Simulation summary

Formula  Case  Functional  Remark  Result
Ge dangling-bond center with three Ge-O back bonds near the interface of nitrided GeO2 on (001)-oriented Ge  5.1 Å into the amorphous GeO2 from interface 1, total charge 0, reaction: Ge• + HCl → Ge-Cl + H  LC-ωPBE  one path at one site in one model; the released atom ends up bonded, not free; not checked against measurements  ΔEIS vs. DB⁰ + HCl(g) 0.47 eV; saddle-point energy relative to the neutral dangling bond and HCl at infinite separation 1.49 eV; final-state energy relative to the isolated neutral dangling bond and gas-phase HCl 0.05 eV
threefold-coordinated Si atom with one dangling bond and three Si neighbours, near the interface between SiO2 and Si(001) (model no. 3)  0.8 Å into the Si from interface 2, total charge 0, reaction: Si• + HCl → Si-Cl + H  HISS  one path at one site in one model; the start was held apart, and is no minimum; the released atom ends up bonded, not free; may include a change elsewhere in the stack; not checked against measurements  ΔEIS vs. DB⁰ + HCl(g) 1.04 eV